hexagonal SiC in #186, (01-12) cleavage, 4H polytype, a cut that shares one atomic plane's atoms between the two sides, with C outermost on both sides by r²SCAN (remark: may depend on the slab's thickness; this cut was chosen for its relaxed work, and a flat one may break fewer bonds) → rigid separation energy (rigidly separated, far apart) 9.260 J/m²
β-Si3N4, C-for-Si substitution adjacent to a C-for-Si substitution, charge +1, spin 1/2, about Cs symmetry, nucleus: Si with 4 N at 1.71 to 1.77 Å, 3.95 Å from the atom with the most spin, mean of 2 alike by HSE (remark: the isotropic part lacks core polarization) → isotropic ²⁹Si hyperfine coupling a -3.22 MHz, axial ²⁹Si hyperfine coupling b (A∥ = a + 2b) -0.77 MHz